Computed values

Task: estimate the HSE06 on r2SCAN geometries result for 4H-SiC (P63mc) doped with antimony to 1.3×10²¹ cm⁻³ (2.78% of the silicon sites) (neutral dopant in a periodic supercell, quasi-cubic site with 4 C neighbors, undoped r2SCAN lattice parameters, 3m site symmetry, without SOC) (remark: this method missed its lab check; another form is close in energy, and other methods may prefer it).
Answer: Fermi level above the valence band edge 3.434 eV, optical effective mass of the electrons 0.432 m_e and unscreened plasma energy 2.07 eV

Q: What does RPBE-D3//r2SCAN+rVV10 give for ZrCl4 adsorbed on bare bixbyite-structured In2O3(111) (not dissociated, surface concentration 0.56E14 cm-2) (remark: not checked against measurements; partly dissociated, with a bond stretched by over 18%; at best metastable, as a reacted form is lower in r2SCAN+rVV10)?
A: The adsorption energy (negative if bound) is -2.32 eV.

Task: estimate the BEEF-vdW on rev-vdW-DF2 geometries result for an ordered monolayer of the carboxylic acid C13H23F3O2 (R-COOH → RCOO* + ½ H2, R = 12,12,12-trifluorododecyl) on unmodified molybdenum (110) (surface density 4.09 molecules per nm², 2 in each cell) (remark: this kind of calculation missed its lab check; such changes were mostly too negative; a carboxylate has bent over, and binds through its carbon too).
Answer: change in work function on coating 0.56 eV

Q: What does DFT-LDA give for Mo-substituted orthorhombic Pca2_1 Hf0.5Zr0.5O2 (Mo on 12.5% of cation sites) compensated by vacancies on 6.25% of cation sites (0 GPa, Zr14Hf12Mo4O64 quasirandom supercell, single configuration) (remark: not checked against measurements)?
A: The mean optical permittivity is 5.77.